the reaction Si2Cl6* → 2 SiCl3* on Si-terminated tetragonal MoSi2(112) precovered with 3.2 N(CH3)2 per nm², 1.24 nm² cell | rev-vdW-DF2 (remark: DFT didn't follow the whole path; further bonds break past the saddle) | Si···Si distance in the TS, breaking bond: 3.07 Å | ν‡ (magnitude of the imaginary frequency, fixed slab): 70 cm⁻¹ | net atomic Bader charges summed over the adsorbate in the transition state: -1.07 e | ZPE correction to the forward barrier: -0.04 eV
amorphous SiO2 with 4.1×10¹⁴ F atoms/cm², ligand transfer F* + SnCl4 → Cl* + SnFCl3, which hands Cl to a top Si atom (originally bonded to 3 O and 1 F), 1.45 nm² slab cell | r2SCAN+rVV10 (remark: not checked against measurements; one patch of a glass that a learned potential made; the surface is metastable, as it has a lower form) | E_ads before reaction (negative = bound): -0.60 eV | ΔE (separated reactants → separated products): 0.90 eV | final-state energy before desorption, relative to the separated reactants: 0.53 eV | desorption energy of the gaseous reaction product: 0.37 eV
one adsorbed Sb atom on an Ir(100) substrate | transition-state theory on r2SCAN+rVV10 (remark: this method missed its lab check on barriers) | adatom hop rate per path along the easy diffusion direction at 25 °C: 3.3e-07 s⁻¹ | adatom hop rate per path along the easy diffusion direction at 100 °C: 0.0021 s⁻¹ | adatom hop rate per path along the easy diffusion direction at 250 °C: 44 s⁻¹ | adatom hop rate per path along the easy diffusion direction at 400 °C: 11000 s⁻¹
wurtzite-phase AlN (0001) layer between two grounded Ru (0001) contacts, 8 cation planes thick, hcp Ru strained to fit the film, abrupt single-domain model, with 1/3 N removed for each outermost cation at its top interface, polarized away from the top interface, at the interface that the polarization points toward | r2SCAN+rVV10 (remark: not checked against measurements) | interface distance d from the film's terminal cations to the electrode's first atomic layer: 2.48 Å | Δz_buckling (first electrode layer): 0.05 Å | area-normalized Bader charge of the adjacent half-electrode: -5.61 e/nm² | mean Bader charge on the outermost nitrogen atoms of the film: -2.38 e | Δz_max of the film's N beyond its outermost cations: -0.62 Å
H3PO4-mediated Cd–Te bond scission in the CdTe model cluster Cd(OH)(H2O)2-TeH in water, microsolvated by 3 extra waters, 1 mol/L etchant, direct reaction without forming an adduct, not the most favorable path found | ωB97M-V/C-PCM//B3LYP-D4 (remark: this method missed its lab check; the metal has fewer neighbors than in many solids, so may react far more easily than its film; the metal may hold too few waters; ωB97M-V's barriers on metals are below measured ones) | Gibbs free energy of activation ΔG‡ at 25 °C for the greatest climb from the reactants or any previously reached minimum: 54.6 kJ mol⁻¹
Zn4SeS3 [P-43m], silicon interstitial defect (Si_i), chemically ordered alloy | HSE06 | shortest Si–S separation, defect charge +2: 2.25 Å | shortest Si–S separation, defect charge 0: 2.06 Å | shortest Si–S separation, defect charge -1: 2.14 Å
zinc-blende GaAs [F-43m], Ga on As's site next to Si on As's site, charge +1, spin 1, about Cs symmetry, nucleus: Ga with 3 As at 2.42 to 2.45 Å and 1 Ga at 2.55 Å, 2.55 Å from the atom with the most spin, mean of 2 alike | DD-PBE0 on HSE06 geometries (remark: the ground state is unsure) | net unpaired spin inside the atomic Voronoi polyhedron: 0.163 electrons
theta-aluminium oxide, oxygen vacancy (VO), 3-coordinate O site, mean O–Al bond length 1.83 Å, spin-only moments 1 μB (charge +1) and 0 μB (charge 0), charge 0 in a higher-lying local minimum | HSE06 (remark: one charge is never the lowest (negative U); such values missed their lab check) | E_rel (q = +1, from the q = 0 geometry): 1.63 eV | S (q = +1, from the q = 0 geometry): 31 | effective harmonic phonon energy of the q = +1 potential energy curve in the +1/0 configuration coordinate diagram: 46 meV | E_rel (q = 0, from the q = +1 geometry): 1.56 eV | S (q = 0, from the q = +1 geometry): 28 | effective harmonic phonon energy of the q = 0 potential energy curve in the +1/0 configuration coordinate diagram: 48 meV
SiH2Cl2* → SiHCl2* + H* on O-precovered, Si-terminated Mo3Si(110) (17.0 O/nm²), slab cell with a surface area of 1.35 nm² | rev-vdW-DF2 (remark: the layer has a lower arrangement that the search missed; the barrier may be too high, as the path starts above the reactants' lowest state; the surface itself rearranges; counts from the reactant's rearranged layer; the top may be too high, as its layer is in a higher form than the reactant's; the search may have missed a lower arrangement of the layer; may include a further rebuilding of the surface) | dTS(Si-H), breaking bond: 1.83 Å | ν‡ (magnitude of the imaginary frequency, fixed slab): 335 cm⁻¹ | net atomic Bader charges summed over the adsorbate in the transition state: -0.14 e | ZPE correction to the forward barrier: -0.05 eV
Mo(CO)6 on Si(100)(2×1) with a single NH2 and a single H on each dimer, the NH2 groups aligned on one side of the row, associative (non-dissociative) adsorption at 0.85 nm⁻² | r2SCAN+rVV10 | surface preparation energy (distortion to the adsorption geometry): 0.12 eV | E(adsorbate in adsorbed geometry) − E(relaxed free adsorbate): 0.02 eV | interaction energy of the deformed adsorbate and surface: -0.63 eV | change in nonlocal dispersion energy on adsorption: -0.44 eV
initially clean Al(110) with 1.1 O atoms added per nm², recoil ejection of O from the surface, PKA: outermost O with 3 O–Al bonds to the surface, E_PKA = 9.075 eV, direction: outward normal, cell: 0.90 nm², temperature: 0 K, one trajectory | r2SCAN molecular dynamics | potential energy change at 64.16 fs: 7.50 eV | potential energy change at 82.97 fs: 7.78 eV
ligand exchange between [VO2(OH)2]⁻ and C6H8O7 yielding [VO(C6H5O7)(OH)(H2O)]⁻ and H2O in aqueous solution, ligand, in any protonation state: citrate | ωB97M-V/C-PCM//B3LYP-D4 with no outer waters (remark: not checked against measurements, and ωB97M-V/SMD's mean absolute error on binding constants is 9.3 log units) | log10(Keq) at T = 25 °C: 4.7